Simulation summary

At the DFT-PBEsol level, CaNiC in P42/mmc shows a DOS within ~0.2 eV of EF of 0.419 states/eV per atom, a Hill-averaged shear modulus GH of 48.51 GPa, a Young's modulus (Voigt–Reuss–Hill average) of 125.7 GPa, a C11 of 311.8 GPa, a C12 of 29.97 GPa and a C13 of 46.46 GPa.
According to rev-vdW-DF2, TaW2MoP4 in Pmm2 has a DOS within ~0.2 eV of EF of 0.449 states/eV per atom.
According to DFT (LDA), Ca2Cu2AsSb in P-6m2 has a DOS within ~0.2 eV of EF of 0.185 states/eV per atom, a Hill-averaged shear modulus GH of 42.09 GPa, a Young's modulus (Voigt–Reuss–Hill average) of 104.7 GPa, a C11 of 167.0 GPa, a C12 of 63.46 GPa and a C13 of 33.72 GPa.
At the HSE12+SOC level, TiRuC in Pmn2₁, No. 31 shows a DOS within ~0.2 eV of EF of 0.108 states/eV per atom.
At the MS1 level, NbZnCu₄ in F4̄3m, No. 216 shows a DOS within ~0.2 eV of EF of 0.760 states/eV per atom.
At the optB88-vdW level, Mg₃Sc₄Cu in P4/mmm, No. 123 shows a DOS within ~0.2 eV of EF of 1.130 states/eV per atom.
At the DFT-HSE06 level, NiCuIn₄ in P4/mmm, No. 123 (6 GPa) shows a DOS within ~0.2 eV of EF of 0.277 states/eV per atom.
According to DFT-PBEsol, SrSnC in P4/nmm, No. 129 (keeping the SrSnN lattice) has a DOS within ~0.2 eV of EF of 0.369 states/eV per atom, a direction-averaged ωp of 2.901 eV, an ab-plane unscreened plasma frequency of 2.985 eV, an ωp ∥ c of 2.726 eV, an orientation-averaged ρλ product of 25.67 10⁻¹⁶ Ω m² and an in-plane ρ0 × λ (⊥ c) of 25.62 10⁻¹⁶ Ω m².
At the optB88-vdW level, black P (shear strain of +1.5% between the [100] and [001] directions) shows a DOS within ~0.2 eV of EF of 0.019 states/eV per atom, a strain energy of 0.808 meV atom⁻¹ and a shear stress τ of 0.863 GPa.
At the DFT-PBEsol level, AuCu₆Si in P6̄m2, No. 187 (remark: doubtful) shows a DOS within ~0.2 eV of EF of 0.333 states/eV per atom.
At the DFT-r2SCAN level, Nb₄C₃N in P4/mmm, No. 123 (keeping the Hf₄C₃N lattice) shows a DOS within ~0.2 eV of EF of 0.445 states/eV per atom.
According to DFT-PBEsol, Cu₃Ga in I4/mmm, No. 139 has a DOS within ~0.2 eV of EF of 0.298 states/eV per atom and a mean magnitude of the group velocity on the Fermi surface of 10.90 10⁵ m/s.
According to r²SCAN+D3(BJ), Ag₅In in R32, No. 155 has a DOS within ~0.2 eV of EF of 0.265 states/eV per atom.
According to WC, Zr₃ScAu₄ in I4mm, No. 107 has a DOS within ~0.2 eV of EF of 0.636 states/eV per atom.
At the optB88-vdW level, TaPd₃ in P6₃/mmc, No. 194 shows a DOS within ~0.2 eV of EF of 0.495 states/eV per atom.
According to LAK, TiAl₃ in P6₃/mmc, No. 194 has a DOS within ~0.2 eV of EF of 0.558 states/eV per atom and a structural energy difference relative to the I4/mmm form of 80.37 meV atom⁻¹.
At the DFT-r2SCAN level, Nb₂W₂CN₃ in P3m1, No. 156 shows a DOS within ~0.2 eV of EF of 0.255 states/eV per atom.
At the DFT-PBEsol level, Zn2Sc6O in Fm-3m shows a DOS within ~0.2 eV of EF of 0.795 states/eV per atom, a Hill-averaged shear modulus GH of 55.37 GPa, a Young's modulus (Voigt–Reuss–Hill average) of 135.7 GPa, a C11 of 142.6 GPa, a C12 of 52.38 GPa and a C44 of 63.53 GPa.
According to vdW-DF-cx, MoNi₂Zn in P4/mmm, No. 123 has a DOS within ~0.2 eV of EF of 0.723 states/eV per atom and a mean magnitude of the group velocity on the Fermi surface of 3.489 10⁵ m/s.
At the DFT-HSE06 level, CuIn in P6₃/mmc, No. 194 (uniaxial strain ε = +3% along [11̄00]) shows a DOS within ~0.2 eV of EF of 0.360 states/eV per atom and a mean magnitude of the group velocity on the Fermi surface of 12.39 10⁵ m/s.
At the rev-vdW-DF2 level, Si₄C₃Ge in Pmm2, No. 25 shows a DOS within ~0.2 eV of EF of 0.101 states/eV per atom.
At the rVV10 level, Sn2TiTe6 in C2/m shows a DOS within ~0.2 eV of EF of 0.693 states/eV per atom.
According to r²SCAN+SOC, Zr₂Cu₃ in P4/nmm, No. 129 has a DOS within ~0.2 eV of EF of 0.555 states/eV per atom.
According to DFT-HSE06, NiGe in P6₃/mmc, No. 194 has a DOS within ~0.2 eV of EF of 0.366 states/eV per atom and a mean magnitude of the group velocity on the Fermi surface of 9.098 10⁵ m/s.
According to DFT (LDA), Ba₂Sc₂P₂O in I4/mmm, No. 139 has a DOS within ~0.2 eV of EF of 0.683 states/eV per atom.
According to GAM, Ba₂Ta₂Se₂OF₂ in I4/mmm, No. 139 has a DOS within ~0.2 eV of EF of 0.423 states/eV per atom.
According to AM05, W₃Fe in Fm3̄m, No. 225 (remark: not the ground state) has a DOS within ~0.2 eV of EF of 0.654 states/eV per atom, a mean magnitude of the group velocity on the Fermi surface of 2.925 10⁵ m/s, a degree of spin polarisation around EF of 22.04 % and a largest atomic spin magnetic moment of 1.842 μB.
At the DFT-HSE06 level, Re₃N in P6̄m2, No. 187 shows a DOS within ~0.2 eV of EF of 0.344 states/eV per atom and a mean magnitude of the group velocity on the Fermi surface of 7.663 10⁵ m/s.
According to r²SCAN+rVV10, MgNi₂Al in P4/mmm, No. 123 (uniaxial strain ε = +2.25% along [110]) has a DOS within ~0.2 eV of EF of 0.536 states/eV per atom, a mean magnitude of the group velocity on the Fermi surface of 4.949 10⁵ m/s, a strain energy of 3.223 meV atom⁻¹ and an applied uniaxial stress (σ > 0 for tension) of 3.889 GPa.
At the DFT-HSE06 level, BaSr₂Cd in I4/mmm, No. 139 shows a DOS within ~0.2 eV of EF of 0.847 states/eV per atom, a Hill-averaged shear modulus GH of 9.78 GPa, a Young's modulus (Voigt–Reuss–Hill average) of 23.92 GPa, a C11 of 26.61 GPa, a C12 of 7.55 GPa and a C13 of 9.65 GPa.
According to mBEEF, Cu₃AsS₄ in P4̄3m, No. 215 (biaxially strained by +3% in the (111) plane) has a DOS within ~0.2 eV of EF of 0.392 states/eV per atom, a strain energy of 14.81 meV atom⁻¹ and an average of the two in-plane principal stresses (tension taken as positive) of 4.602 GPa.
According to AM05, AuIn₂ in P4/mmm, No. 123 has a DOS within ~0.2 eV of EF of 0.335 states/eV per atom.